Relaxed structures from a DFT study of a Si dangling bond (backed by three Si) near the interface of HfSiO4 on Si(001)

They can include metastable forms and reference structures, such as a clean host or a free molecule. Learned potentials proposed many of the starting structures, and made any amorphous part.

A reaction's end (H5Hf19O88Si123, charge +1), relaxed in r2SCAN:
235
Lattice="10.8885 0 0 0 10.8885 0 -1.2979 0.0441 32.6726" pbc="T T T"
O 9.238 1.432 0.127
O 1.202 3.943 0.055
O 3.587 6.815 0.063
Si 4.82 5.775 0.443
Si 5.627 10.248 0.445
Si 0.245 5.226 0.453
Si 8.095 2.501 0.621
Si 7.43 8.651 0.618
Si 10.344 0.352 0.678
Si 2.276 2.889 0.741
Si 2.549 7.927 0.721
Si 9.319 4.184 1.723
Si 6.477 1.242 1.762
Si 6.448 6.877 1.792
Si 3.839 9.533 1.848
Si 3.839 4.152 1.903
Si 9.188 9.573 1.874
Si 1.037 1.416 2.035
Si 1.099 6.73 2.055
Si 5.187 2.688 3.148
Si 7.884 5.491 3.084
Si 10.555 8.177 3.217
Si 2.462 10.889 3.223
Si 7.854 0.028 3.274
Si 10.574 2.848 3.281
Si 5.121 8.154 3.278
Si 2.501 5.432 3.382
Si 6.559 4.089 4.495
Si 3.802 1.387 4.573
Si 9.222 1.427 4.597
Si 9.188 6.82 4.561
Si 1.077 9.528 4.566
Si 6.498 9.536 4.617
Si 1.074 4.103 4.679
Si 3.819 6.83 4.694
Si 10.61 0.035 5.915
Si 5.214 5.43 5.941
Si 5.142 0.026 5.956
Si 2.439 2.712 5.978
Si 7.875 2.771 5.951
Si 10.572 5.491 5.957
Si 2.42 8.2 5.984
Si 7.86 8.17 5.963
Si 1.072 1.359 7.337
Si 6.515 1.395 7.298
Si 3.818 4.095 7.298
Si 9.236 4.117 7.332
Si 1.049 6.838 7.318
Si 6.527 6.801 7.346
Si 3.786 9.562 7.341
Si 9.248 9.554 7.279
Si 7.879 0.018 8.638
Si 2.438 5.467 8.637
Si 2.43 0.018 8.717
Si -0.289 2.743 8.684
Si 5.169 2.748 8.667
Si 7.889 5.459 8.72
Si -0.296 8.205 8.666
Si 5.149 8.179 8.689
Si 3.825 1.398 10.034
Si 9.211 1.371 10.024
Si 1.101 4.115 10.022
Si 3.766 6.816 10.04
Si 9.251 6.853 10.047
Si 6.54 9.549 10.032
Si 6.507 4.092 10.065
Si 1.061 9.527 10.058
Si 5.185 0.034 11.388
Si 7.847 2.7 11.419
Si 2.49 2.78 11.382
Si -0.256 5.492 11.375
Si 5.136 5.47 11.403
Si 2.417 8.165 11.431
Si 7.886 8.193 11.422
Si -0.322 10.895 11.375
Si 1.101 1.378 12.628
Si 9.246 4.115 12.664
Si 3.828 9.554 12.722
Si 3.826 4.121 12.824
Si 1.064 6.812 12.832
Si 6.491 6.83 12.759
Si 9.232 9.56 12.805
Si 6.492 1.351 12.851
Si -0.228 2.755 13.929
Si 2.435 0.04 14.004
Si 7.851 5.405 14.04
Si 5.17 8.243 14.143
Si 5.145 2.739 14.235
Si 2.462 5.471 14.202
Si -0.321 8.186 14.18
Si 7.859 10.867 14.222
Si 9.334 1.452 15.309
Si 1.052 4.036 15.423
Si 9.085 6.825 15.436
Si 1.153 9.583 15.427
Si 3.66 1.374 15.506
Si 3.84 6.873 15.55
Si 6.606 4.058 15.565
Si 6.522 9.494 15.689
Si -0.112 0.221 16.649
Si -0.507 5.3 16.582
Si 5.639 5.882 16.666
Si 8.361 2.97 16.795
Si 2.737 8.529 16.833
Si 4.896 10.785 16.819
Si 2.03 2.462 16.896
Si 7.328 7.554 16.898
O 9.356 4.207 17.266
O 0.909 1.305 17.457
O 3.852 9.637 17.553
O 0.314 6.189 17.675
H 9.988 10.354 17.652
O 5.361 0.828 18.101
O 8.184 2.047 18.101
H 5.284 5.508 18.084
O 2.082 8.193 18.303
O 2.418 3.007 18.377
O 7.603 7.524 18.52
H 4.704 5.061 19.344
Hf 0.556 7.172 19.303
O 3.148 0.639 19.61
Si 4.784 0.977 19.59
O -0.319 0.458 19.836
O 9.908 8.569 19.767
Hf 1.463 2.062 19.916
Hf 3.186 9.425 19.885
Hf 8.818 1.725 19.951
O 9.804 5.889 20.005
O -0.133 3.26 20.123
O 4.133 7.703 20.101
O 5.077 2.434 20.232
O 7.487 0.39 20.295
O 4.325 5.017 20.26
O 1.912 6.214 20.338
O 1.267 9.225 20.343
O 8.303 3.645 20.434
Hf 8.228 7.287 20.379
Si -0.237 9.848 20.512
O 5.194 10.519 20.459
Si 9.698 4.388 20.71
Si 3.434 6.423 20.794
O 2.64 3.19 21.061
Si 4.191 3.485 21.097
O 7.598 8.992 21.279
Si 6.615 10.36 21.443
O 7.02 6.215 21.649
O 1.387 0.955 21.853
O 3.178 9.777 22.044
O 9.319 1.671 22.089
O -0.633 9.913 22.07
O 9.944 4.725 22.286
O 9.283 7.356 22.344
O 3.628 6.513 22.35
O 4.86 3.896 22.512
O 5.731 9.244 22.603
Si 2.673 0.323 22.692
O 6.904 0.571 22.65
O 3.828 1.414 22.863
Si 8.013 1.671 23.114
Si 9.66 6.03 23.215
Hf 7.35 8.013 23.21
Hf -0.179 0.412 23.312
Hf 4.139 8.202 23.349
O 7.312 3.108 23.358
Hf 6.55 5.039 23.357
O 5.733 6.974 23.909
O 2.096 7.994 24.006
O 1.868 0.041 24.085
O 8.247 5.899 24.053
O 0.051 6.189 24.158
O 8.907 1.011 24.34
Hf 4.56 2.682 24.254
O 7.843 9.164 24.652
Si 1.344 6.827 24.872
O -0.228 10.044 24.939
O 5.62 1.251 25.021
O 5.605 4.372 25.162
O 2.434 5.668 25.21
O 4 9.224 25.151
O 2.983 3.113 25.343
Hf 1.755 9.447 25.723
Hf 8.873 10.341 25.803
Si 2.506 4.4 26.219
O 0.952 7.699 26.176
Si 5.897 1.075 26.588
Si 4.534 9.247 26.692
O 7.449 0.709 26.902
O -1.051 1.18 26.94
O 1.047 4.294 26.938
O 5.64 8.12 27.046
O 5.094 10.689 27.118
Hf 5.693 4.414 27.247
O 1.21 10.65 27.196
O 5.576 2.484 27.273
O 3.574 4.623 27.446
O 8.979 9.175 27.391
O 3.144 9.095 27.488
O 7.615 4.698 27.738
Si 0.213 0.787 27.815
O 1.133 2.026 28.392
Si 5.801 7.641 28.617
Hf 8.411 1.104 28.677
O 5.188 6.135 28.661
Hf 0.591 4.1 28.79
O 9.563 3.199 28.892
Si 8.476 8.892 28.896
O 3.536 0.851 29.047
Si 8.64 4.592 28.992
O 7.386 7.678 28.982
O -0.933 5.605 29.059
O -0.584 0.301 29.173
O 7.84 10.269 29.45
O 5.244 3.804 29.521
Si 2.313 1.702 29.575
O 1.614 5.721 29.643
O 4.905 8.575 29.56
Hf 3.666 5.05 29.717
Hf 3.353 9.79 29.673
O 7.155 2.074 29.76
O -1.084 8.511 29.81
O 2.407 3.314 29.895
O 1.622 8.786 29.92
O 7.711 4.545 30.33
Si 6.535 3.394 30.422
Hf 0.171 7.021 30.407
O 1.58 0.675 30.604
Hf 0.198 10.106 30.74
O 3.978 5.381 31.597
O 3.853 10.264 31.56
O -0.959 6.103 31.719
H 6.553 8.291 31.92
O 6.094 3.179 31.951
O -1.05 10.798 32.032
O 0.402 8.428 32.053
H 1.687 2.232 32.324

A reaction's end (H5Hf19O88Si123, charge +1), relaxed in r2SCAN:
235
Lattice="10.8885 0 0 0 10.8885 0 -1.2979 0.0441 32.6726" pbc="T T T"
O 9.243 1.438 0.135
O 1.205 3.944 0.059
O 3.594 6.822 0.068
Si 0.252 5.231 0.449
Si 4.827 5.779 0.432
Si 5.63 10.253 0.444
Si 8.101 2.51 0.624
Si 7.435 8.657 0.616
Si 10.349 0.357 0.681
Si 2.281 2.89 0.738
Si 2.552 7.932 0.72
Si 9.328 4.19 1.723
Si 6.482 1.246 1.76
Si 6.454 6.881 1.786
Si 3.844 9.536 1.849
Si 3.846 4.156 1.896
Si 9.191 9.576 1.873
Si 1.042 1.42 2.036
Si 1.105 6.733 2.054
Si 5.192 2.693 3.143
Si 7.889 5.497 3.081
Si 2.467 0.004 3.221
Si 10.56 8.18 3.213
Si 7.858 0.032 3.271
Si 10.58 2.853 3.28
Si 5.127 8.157 3.274
Si 2.507 5.434 3.377
Si 6.564 4.093 4.49
Si 3.807 1.392 4.568
Si 9.226 1.431 4.593
Si 9.193 6.825 4.557
Si 1.082 9.531 4.561
Si 6.502 9.54 4.613
Si 1.081 4.108 4.676
Si 3.824 6.833 4.689
Si 10.614 0.038 5.908
Si 7.878 2.775 5.944
Si 5.218 5.433 5.935
Si 5.147 0.031 5.95
Si 2.444 2.715 5.973
Si 10.577 5.496 5.951
Si 2.424 8.203 5.977
Si 7.865 8.175 5.957
Si 1.075 1.361 7.328
Si 6.519 1.399 7.292
Si 3.821 4.098 7.293
Si 9.24 4.121 7.324
Si 1.054 6.843 7.312
Si 6.531 6.805 7.337
Si 3.79 9.566 7.332
Si 9.253 9.559 7.273
Si 7.884 0.023 8.631
Si 2.441 5.47 8.631
Si 2.433 0.02 8.706
Si -0.286 2.745 8.673
Si 5.172 2.751 8.661
Si 7.892 5.463 8.709
Si -0.291 8.21 8.66
Si 5.154 8.183 8.678
Si 3.825 1.4 10.024
Si 9.217 1.376 10.017
Si 1.102 4.116 10.012
Si 3.773 6.821 10.029
Si 9.253 6.856 10.036
Si 6.543 9.553 10.021
Si 6.511 4.098 10.055
Si 1.066 9.532 10.05
Si 5.186 0.034 11.375
Si 7.847 2.706 11.408
Si 2.491 2.781 11.372
Si -0.258 5.492 11.361
Si 5.141 5.476 11.395
Si 2.423 8.166 11.419
Si 7.891 8.199 11.412
Si -0.314 10.902 11.367
Si 1.105 1.383 12.624
Si 9.247 4.114 12.657
Si 3.827 9.558 12.713
Si 6.488 1.357 12.832
Si 3.829 4.125 12.81
Si 1.068 6.807 12.809
Si 6.495 6.838 12.752
Si 9.237 9.566 12.79
Si -0.225 2.761 13.925
Si 2.442 0.047 14
Si 7.86 5.42 14.039
Si -0.308 8.186 14.15
Si 5.183 8.255 14.142
Si 5.133 2.734 14.221
Si 2.452 5.458 14.185
Si 7.857 10.879 14.197
Si 9.328 1.452 15.289
Si 1.056 4.03 15.426
Si 9.123 6.828 15.426
Si 1.151 9.575 15.397
Si 3.663 1.38 15.508
Si 3.788 6.9 15.531
Si 6.627 4.013 15.558
Si 6.529 9.531 15.681
Si 5.731 5.982 16.398
Si -0.13 0.196 16.613
Si -0.481 5.305 16.597
Si 8.398 2.957 16.813
Si 2.72 8.564 16.846
Si 4.897 10.803 16.831
Si 2.015 2.442 16.899
Si 7.401 7.622 16.877
O 9.366 4.214 17.262
O 0.898 1.274 17.377
O 3.859 9.643 17.515
H 9.974 10.335 17.623
O 0.334 6.195 17.676
O 5.355 0.826 18.118
O 8.209 2.032 18.104
H 5.21 5.401 18.196
H 5.691 6.013 18.28
O 2.053 8.234 18.294
O 2.384 2.979 18.378
O 7.571 7.484 18.501
Hf 0.568 7.174 19.329
O 3.14 0.632 19.617
Si 4.772 0.995 19.614
O -0.321 0.447 19.839
O 9.89 8.57 19.763
Hf 3.184 9.419 19.95
Hf 8.831 1.713 19.977
Hf 1.506 2.094 19.996
O 9.803 5.886 20.003
O 4.15 7.717 20.04
O -0.121 3.261 20.145
O 5.075 2.448 20.229
O 4.322 5.037 20.229
O 7.493 0.383 20.304
O 1.94 6.251 20.323
O 8.313 3.638 20.432
Hf 8.23 7.283 20.393
O 1.249 9.197 20.368
Si -0.249 9.84 20.518
O 5.188 10.534 20.481
Si 9.703 4.387 20.717
Si 3.511 6.372 20.727
Si 4.231 3.615 21.019
O 2.688 3.176 21.099
O 7.586 8.985 21.278
Si 6.61 10.361 21.455
O 7.031 6.22 21.647
O 1.382 0.941 21.885
O 9.323 1.662 22.102
O 3.163 9.759 22.064
O -0.651 9.907 22.076
O 9.943 4.729 22.291
O 3.637 6.583 22.299
O 9.288 7.356 22.336
O 4.893 3.887 22.502
O 5.727 9.244 22.616
Si 2.661 0.3 22.728
O 6.907 0.573 22.659
O 3.831 1.357 22.912
Si 8.016 1.67 23.129
Si 9.656 6.034 23.22
Hf 7.343 8.005 23.215
Hf -0.189 0.389 23.331
O 7.342 3.117 23.367
Hf 6.544 5.03 23.351
Hf 4.134 8.186 23.355
O 5.734 6.965 23.917
O 2.086 7.989 24.023
O 8.242 5.914 24.05
O 1.845 10.904 24.111
Hf 4.556 2.683 24.214
O 0.041 6.189 24.172
O 8.906 1 24.353
O 7.835 9.155 24.66
Si 1.342 6.816 24.881
O 5.666 1.306 25.017
O -0.241 10.017 24.957
O 5.613 4.38 25.163
O 2.437 5.656 25.203
O 3.975 9.219 25.171
O 2.993 3.107 25.335
Hf 1.747 9.428 25.743
Hf 8.861 10.326 25.814
Si 2.515 4.389 26.212
O 0.961 7.673 26.201
Si 5.905 1.1 26.582
Si 4.529 9.271 26.701
O 7.443 0.688 26.917
O -1.058 1.175 26.948
O 1.055 4.284 26.932
O 5.654 8.166 27.067
O 5.059 10.733 27.089
Hf 5.703 4.427 27.229
O 1.196 10.627 27.221
O 5.613 2.498 27.299
O 3.579 4.614 27.444
O 8.974 9.165 27.405
O 3.153 9.1 27.52
O 7.621 4.72 27.736
Si 0.205 0.781 27.823
O 1.132 2.02 28.391
O 5.18 6.149 28.645
Si 5.798 7.654 28.627
Hf 8.403 1.105 28.684
Hf 0.594 4.099 28.782
O 9.564 3.21 28.886
Si 8.469 8.891 28.91
Si 8.644 4.605 28.987
O 7.381 7.678 29.005
O 3.54 0.85 29.055
O -0.925 5.615 29.057
O -0.593 0.31 29.187
O 5.25 3.816 29.534
O 7.836 10.271 29.462
Si 2.313 1.701 29.573
O 1.617 5.721 29.638
O 4.903 8.575 29.585
Hf 3.671 5.051 29.703
Hf 3.346 9.787 29.673
O 7.165 2.079 29.783
O -1.087 8.514 29.822
O 2.407 3.313 29.892
O 1.615 8.777 29.926
O 7.72 4.557 30.33
Si 6.543 3.407 30.427
Hf 0.177 7.023 30.397
O 1.581 0.67 30.601
Hf 0.195 10.105 30.74
O 3.979 5.389 31.589
O 3.848 10.27 31.566
O -0.951 6.106 31.719
H 6.561 8.297 31.919
O 6.104 3.199 31.96
O -1.044 10.801 32.041
O 0.402 8.432 32.059
H 1.689 2.229 32.323

A reaction's end (H5Hf19O88Si123, charge +1), relaxed in r2SCAN:
235
Lattice="10.8885 0 0 0 10.8885 0 -1.2979 0.0441 32.6726" pbc="T T T"
O 9.236 1.445 0.131
O 1.199 3.952 0.055
O 3.585 6.827 0.06
Si 4.82 5.786 0.439
Si 5.627 10.261 0.449
Si 0.245 5.237 0.451
Si 8.095 2.516 0.625
Si 7.429 8.664 0.618
Si 10.342 0.364 0.677
Si 2.274 2.899 0.739
Si 2.549 7.938 0.723
Si 9.319 4.198 1.722
Si 6.475 1.255 1.762
Si 6.446 6.889 1.789
Si 3.839 9.545 1.849
Si 3.837 4.164 1.899
Si 9.186 9.584 1.872
Si 1.035 1.427 2.033
Si 1.098 6.74 2.055
Si 5.184 2.7 3.145
Si 7.882 5.504 3.081
Si 2.46 0.012 3.221
Si 10.553 8.188 3.214
Si 7.852 0.04 3.271
Si 10.572 2.861 3.278
Si 5.119 8.166 3.275
Si 2.499 5.442 3.379
Si 6.556 4.102 4.49
Si 3.798 1.4 4.569
Si 9.218 1.44 4.592
Si 9.184 6.834 4.558
Si 1.074 9.54 4.561
Si 6.494 9.549 4.612
Si 1.071 4.116 4.676
Si 3.815 6.843 4.689
Si 10.606 0.049 5.907
Si 7.871 2.784 5.944
Si 5.21 5.444 5.934
Si 5.138 0.039 5.95
Si 2.435 2.725 5.973
Si 10.568 5.504 5.951
Si 2.416 8.212 5.977
Si 7.855 8.185 5.957
Si 1.065 1.372 7.328
Si 6.51 1.409 7.291
Si 3.812 4.11 7.29
Si 9.231 4.13 7.324
Si 6.52 6.815 7.338
Si 1.044 6.852 7.311
Si 3.781 9.575 7.332
Si 9.242 9.571 7.271
Si 7.875 0.035 8.632
Si 2.433 5.481 8.629
Si 2.423 0.031 8.705
Si -0.295 2.755 8.675
Si 5.162 2.763 8.656
Si 7.881 5.473 8.708
Si -0.304 8.219 8.654
Si 5.142 8.192 8.681
Si 3.814 1.416 10.018
Si 9.205 1.389 10.021
Si 1.095 4.129 10.011
Si 3.759 6.83 10.034
Si 9.243 6.866 10.033
Si 1.051 9.542 10.043
Si 6.533 9.563 10.02
Si 6.499 4.108 10.053
Si -0.326 0.02 11.366
Si 5.176 0.052 11.365
Si 7.839 2.724 11.413
Si 2.482 2.794 11.37
Si -0.266 5.505 11.359
Si 5.13 5.482 11.396
Si 2.4 8.179 11.417
Si 7.878 8.204 11.408
Si 1.092 1.396 12.618
Si 9.238 4.14 12.663
Si 3.81 9.578 12.691
Si 6.475 1.372 12.828
Si 3.817 4.133 12.814
Si 1.048 6.819 12.818
Si 6.485 6.844 12.751
Si 9.224 9.569 12.787
Si -0.241 2.769 13.919
Si 2.433 0.06 13.988
Si 7.839 5.424 14.051
Si 5.14 8.257 14.103
Si 5.139 2.755 14.226
Si 2.446 5.481 14.186
Si -0.33 8.198 14.169
Si 7.851 10.89 14.184
Si 9.313 1.462 15.29
Si 1.048 4.037 15.413
Si 1.149 9.589 15.394
Si 3.658 1.392 15.497
Si 9.1 6.831 15.461
Si 3.828 6.887 15.517
Si 6.6 4.065 15.567
Si 6.488 9.534 15.625
Si -0.132 0.21 16.605
Si -0.501 5.284 16.596
Si 5.588 5.867 16.664
Si 8.35 2.962 16.802
Si 7.247 7.574 16.776
Si 2.732 8.542 16.802
Si 4.885 10.804 16.816
Si 2.012 2.45 16.886
O 9.347 4.203 17.268
O 0.892 1.288 17.383
O 3.857 9.636 17.517
H 9.972 10.343 17.612
O 0.322 6.163 17.686
O 5.37 0.803 18.112
O 8.193 2.032 18.104
H 5.254 5.579 18.084
O 2.067 8.22 18.267
O 2.399 2.974 18.369
O 7.291 7.648 18.585
H 6.346 7.658 18.842
Hf 0.614 7.16 19.303
O 3.165 0.61 19.617
Si 4.8 0.975 19.611
O 9.896 8.541 19.744
O -0.312 0.432 19.817
Hf 3.198 9.398 19.889
Hf 8.842 1.695 19.951
Hf 1.534 2.089 19.974
O 9.817 5.869 20.024
O 4.242 7.715 19.956
O 5.109 2.416 20.245
O -0.097 3.25 20.154
O 4.396 5.022 20.238
O 7.531 0.343 20.304
O 2.018 6.257 20.266
O 1.263 9.184 20.333
O 8.332 3.617 20.447
Hf 8.313 7.253 20.522
Si -0.235 9.827 20.487
O 5.219 10.51 20.475
Si 9.721 4.357 20.734
Si 3.593 6.373 20.664
Si 4.268 3.602 21.012
O 2.722 3.165 21.082
O 7.606 8.966 21.319
Si 6.632 10.354 21.464
O 7.062 6.214 21.674
O 1.393 0.923 21.864
O 3.175 9.735 22.032
O -0.632 9.878 22.047
O 9.346 1.644 22.091
O 3.684 6.626 22.235
O 9.955 4.716 22.309
O 9.312 7.339 22.375
O 4.91 3.865 22.515
O 5.738 9.248 22.636
Si 2.668 0.273 22.699
O 6.918 0.585 22.652
O 3.834 1.331 22.909
Si 8.044 1.667 23.119
Hf -0.178 0.362 23.307
Si 9.665 6.001 23.261
Hf 7.322 8.005 23.268
Hf 4.126 8.191 23.346
O 7.39 3.123 23.37
Hf 6.544 4.997 23.393
O 5.724 6.958 23.933
O 2.09 7.964 24.015
O 8.244 5.903 24.076
O 1.852 10.871 24.082
Hf 4.53 2.659 24.216
O 0.047 6.164 24.208
O 8.926 0.989 24.342
O 7.822 9.164 24.693
Si 1.357 6.802 24.895
O -0.235 9.998 24.943
O 5.667 1.307 25.017
O 5.613 4.359 25.169
O 2.453 5.642 25.205
O 3.969 9.22 25.172
O 2.978 3.089 25.346
Hf 1.755 9.424 25.739
Hf 8.882 10.336 25.822
Si 2.514 4.378 26.222
O 0.981 7.667 26.209
Si 5.913 1.095 26.583
Si 4.529 9.268 26.701
O 7.454 0.696 26.915
O -1.05 1.181 26.945
O 1.053 4.29 26.938
O 5.648 8.155 27.061
O 5.074 10.724 27.088
O 1.204 10.646 27.194
O 5.612 2.489 27.304
Hf 5.702 4.416 27.251
O 3.58 4.604 27.449
O 8.989 9.168 27.406
O 3.152 9.106 27.52
O 7.622 4.713 27.742
Si 0.216 0.788 27.819
O 1.139 2.026 28.393
O 5.18 6.148 28.65
Si 5.8 7.653 28.624
Hf 8.411 1.108 28.687
Hf 0.597 4.103 28.791
O 9.568 3.208 28.892
Si 8.476 8.892 28.909
Si 8.648 4.603 28.994
O 7.385 7.681 28.994
O 3.541 0.851 29.055
O -0.923 5.613 29.06
O -0.582 0.306 29.177
O 5.256 3.819 29.527
O 7.842 10.273 29.458
Si 2.317 1.704 29.579
O 1.621 5.725 29.642
O 4.908 8.579 29.58
Hf 3.671 5.055 29.714
Hf 3.351 9.79 29.681
O 7.167 2.081 29.78
O -1.084 8.515 29.824
O 2.412 3.316 29.898
O 1.619 8.784 29.928
O 7.722 4.556 30.334
Si 6.544 3.407 30.429
Hf 0.181 7.029 30.408
O 1.582 0.677 30.606
Hf 0.196 10.112 30.746
O 3.978 5.392 31.595
O 3.85 10.274 31.567
O -0.955 6.114 31.719
H 6.551 8.305 31.919
O 6.096 3.199 31.957
O -1.054 10.812 32.031
O 0.399 8.441 32.061
H 1.684 2.24 32.322

A reaction's end (H5Hf19O88Si123, charge +1), relaxed in r2SCAN:
235
Lattice="10.8885 0 0 0 10.8885 0 -1.2979 0.0441 32.6726" pbc="T T T"
O 9.238 1.439 0.129
O 1.204 3.947 0.056
O 3.586 6.821 0.057
Si 4.821 5.782 0.437
Si 0.248 5.231 0.453
Si 5.629 10.256 0.454
Si 8.096 2.51 0.622
Si 7.432 8.659 0.621
Si 10.344 0.359 0.678
Si 2.279 2.894 0.741
Si 2.551 7.932 0.723
Si 9.322 4.191 1.722
Si 6.479 1.251 1.765
Si 6.448 6.883 1.79
Si 3.841 4.159 1.901
Si 3.841 9.538 1.851
Si 9.19 9.579 1.875
Si 1.038 1.421 2.034
Si 1.101 6.735 2.056
Si 5.188 2.696 3.149
Si 7.885 5.498 3.083
Si 2.463 0.006 3.224
Si 10.557 8.183 3.217
Si 7.856 0.035 3.275
Si 10.576 2.854 3.28
Si 5.123 8.159 3.278
Si 2.503 5.438 3.382
Si 6.561 4.096 4.495
Si 3.803 1.394 4.572
Si 9.224 1.434 4.597
Si 9.188 6.827 4.56
Si 1.079 9.534 4.566
Si 6.499 9.542 4.616
Si 1.076 4.109 4.678
Si 3.82 6.836 4.694
Si 10.612 0.042 5.914
Si 7.876 2.778 5.95
Si 5.215 5.437 5.939
Si 5.144 0.033 5.955
Si 2.44 2.718 5.977
Si 10.573 5.498 5.955
Si 2.421 8.206 5.983
Si 7.861 8.177 5.961
Si 1.073 1.365 7.335
Si 6.516 1.402 7.296
Si 3.819 4.102 7.295
Si 9.237 4.123 7.33
Si 1.05 6.844 7.316
Si 6.528 6.808 7.344
Si 3.788 9.568 7.339
Si 9.249 9.562 7.277
Si 7.881 0.025 8.636
Si 2.439 5.474 8.634
Si 2.431 0.024 8.714
Si -0.288 2.748 8.682
Si 5.17 2.756 8.664
Si 7.89 5.466 8.717
Si -0.295 8.212 8.663
Si 5.15 8.185 8.688
Si 3.824 1.407 10.029
Si 9.212 1.379 10.024
Si 1.102 4.121 10.018
Si 3.767 6.822 10.038
Si 9.251 6.859 10.043
Si 6.541 9.556 10.029
Si 6.509 4.098 10.063
Si 1.062 9.533 10.054
Si 5.185 0.044 11.379
Si 7.849 2.71 11.419
Si 2.491 2.787 11.379
Si -0.256 5.497 11.369
Si 5.137 5.475 11.401
Si 2.416 8.17 11.428
Si 7.886 8.199 11.419
Si -0.32 10.9 11.372
Si 1.1 1.387 12.624
Si 9.246 4.126 12.665
Si 3.828 9.564 12.71
Si 6.489 1.359 12.845
Si 3.827 4.125 12.823
Si 1.062 6.813 12.827
Si 6.489 6.837 12.757
Si 9.234 9.565 12.8
Si -0.229 2.762 13.928
Si 2.437 0.047 13.994
Si 7.847 5.415 14.042
Si 5.165 8.253 14.132
Si 5.148 2.747 14.237
Si 2.461 5.476 14.198
Si -0.324 8.185 14.176
Si 7.859 10.874 14.21
Si 9.325 1.46 15.303
Si 1.06 4.034 15.424
Si 9.08 6.833 15.445
Si 1.152 9.585 15.41
Si 3.664 1.374 15.502
Si 3.845 6.879 15.536
Si 6.604 4.072 15.568
Si 6.53 9.496 15.673
Si -0.123 0.212 16.628
Si -0.506 5.3 16.569
Si 5.621 5.883 16.681
Si 8.357 2.978 16.794
Si 2.742 8.54 16.815
Si 4.908 10.782 16.804
Si 2.026 2.444 16.894
Si 7.306 7.553 16.902
O 9.363 4.21 17.266
O 0.901 1.287 17.428
O 3.881 9.621 17.543
H 9.981 10.342 17.632
O 0.316 6.205 17.655
O 5.373 0.812 18.094
O 8.183 2.056 18.103
H 5.251 5.545 18.085
O 2.086 8.237 18.3
O 2.414 2.966 18.383
O 7.511 7.542 18.553
H 5.031 7.385 19.223
Hf 0.563 7.182 19.276
O 3.156 0.577 19.593
Si 4.812 0.946 19.589
O 9.906 8.568 19.748
O -0.347 0.464 19.827
O 4.284 7.586 19.812
Hf 1.477 2.077 19.943
Hf 3.164 9.452 19.889
Hf 8.805 1.728 19.951
O 9.825 5.891 20.005
O -0.117 3.268 20.132
O 4.356 4.951 20.227
O 1.992 6.273 20.239
O 7.473 0.386 20.291
O 5.091 2.369 20.267
O 1.258 9.265 20.324
O 8.317 3.652 20.442
Hf 8.241 7.276 20.385
O 5.201 10.46 20.438
Si -0.261 9.858 20.496
Si 3.541 6.269 20.647
Si 9.712 4.389 20.715
Si 4.232 3.535 21.031
O 2.683 3.13 21.076
O 7.604 8.981 21.285
Si 6.623 10.349 21.447
O 7.025 6.226 21.646
O 1.384 0.922 21.852
O 3.177 9.747 22.011
O 9.324 1.653 22.088
O 3.692 6.729 22.143
O -0.648 9.896 22.057
O 9.96 4.728 22.29
O 9.292 7.351 22.347
O 4.874 3.867 22.512
O 5.733 9.241 22.608
Si 2.663 0.286 22.692
O 6.906 0.564 22.65
O 3.833 1.341 22.902
Si 8.022 1.658 23.115
Si 9.662 6.027 23.224
Hf 7.351 7.987 23.212
Hf -0.186 0.378 23.313
O 7.345 3.105 23.355
Hf 6.546 5.006 23.352
Hf 4.158 8.209 23.376
O 5.718 6.954 23.908
O 8.24 5.899 24.047
O 2.118 7.961 24.015
O 1.85 10.872 24.072
Hf 4.549 2.659 24.229
O 0.047 6.185 24.175
O 8.91 0.989 24.34
O 7.839 9.143 24.653
Si 1.354 6.804 24.881
O -0.236 10.011 24.942
O 5.655 1.274 25.021
O 5.613 4.363 25.152
O 2.442 5.634 25.19
O 3.982 9.256 25.174
O 2.985 3.086 25.341
Hf 1.755 9.428 25.735
Hf 8.867 10.32 25.808
Si 2.513 4.375 26.214
O 0.974 7.67 26.192
Si 5.909 1.088 26.589
Si 4.527 9.275 26.711
O 7.452 0.686 26.91
O -1.053 1.172 26.937
O 1.053 4.285 26.932
O 5.646 8.157 27.055
O 5.072 10.725 27.12
Hf 5.703 4.421 27.237
O 1.211 10.653 27.185
O 5.611 2.493 27.286
O 3.581 4.608 27.438
O 8.983 9.157 27.394
O 3.144 9.098 27.512
O 7.622 4.713 27.734
Si 0.214 0.785 27.812
O 1.133 2.023 28.393
O 5.18 6.146 28.642
Si 5.799 7.65 28.619
Hf 8.413 1.102 28.68
Hf 0.595 4.101 28.786
O 9.566 3.203 28.883
Si 8.477 8.885 28.901
Si 8.645 4.598 28.987
O 7.384 7.675 28.988
O 3.535 0.851 29.059
O -0.925 5.608 29.057
O -0.581 0.296 29.169
O 7.845 10.266 29.45
O 5.253 3.815 29.52
Si 2.31 1.702 29.58
O 1.62 5.723 29.636
O 4.907 8.577 29.573
Hf 3.671 5.052 29.711
Hf 3.353 9.791 29.688
O 7.162 2.074 29.766
O -1.082 8.508 29.816
O 2.408 3.315 29.893
O 1.621 8.785 29.928
O 7.72 4.548 30.326
Si 6.542 3.399 30.421
Hf 0.18 7.023 30.409
O 1.575 0.677 30.609
Hf 0.194 10.107 30.744
O 3.978 5.388 31.59
O 3.852 10.271 31.57
O -0.953 6.105 31.718
H 6.553 8.303 31.921
O 6.098 3.189 31.95
O -1.057 10.805 32.029
O 0.399 8.435 32.059
H 1.691 2.237 32.325
